Q: What does r2SCAN+rVV10 give for monoclinic Hg2Al4GeSiAs8 (space group C2)?
A: The compression modulus is 74 GPa.

Q: What does DD-r2SCANH with spin-orbit coupling give for Ba2BiV2O7(PO4) (space group P21/c)?
A: The excess of the smallest direct bandgap over the fundamental bandgap at the DD-r2SCANH level is 0.01 eV.

Task: estimate the r2SCAN result for LiGaVO4 (space group Imma).
Answer: formation energy from the elements -2.34 eV atom⁻¹

Q: What does r2SCAN give for a (010)-oriented orthorhombic Lu2Ir3Al9 surface (space group Cmcm)?
A: The E_surf is 1.74 J m⁻².

Q: What does r2SCAN give for IrInSi3P4 (space group P1)?
A: The compression modulus is 119 GPa.

Task: estimate the r2SCAN result for a (0001)-oriented trigonal Ti5Si2N8 surface (space group P-3m1).
Answer: E_surf 0.06 J m⁻²

Q: What does r2SCAN+D4 give for monoclinic GeS (space group P21/m)?
A: The total magnetic moment per atom is 0.00 Bohr magnetons per atom.

Task: estimate the r2SCAN+rVV10 result for tetragonal CsAu3Ga4 (space group P4/mmm).
Answer: compression modulus 28 GPa

Q: What does r2SCAN+rVV10 give for the (010) surface of GaAlS3 (space group Cc)?
A: The ionization potential is 6.33 eV.

Q: What does HSE06+D3 give for trigonal LuAlTeS2 (space group P-3m1)?
A: The computed energy gap is 2.57 eV.

Q: What does HSE06 give for rhombohedral AgAuSc2O4 (space group R-3m)?
A: The computed minimum direct energy gap is 2.94 eV and the computed band-gap energy (incl. SOC) is 2.45 eV.

Task: estimate the r2SCAN result for tetragonal ZnSiN2 (space group P-4m2).
Answer: total magnetic moment per atom 0.00 Bohr magnetons per atom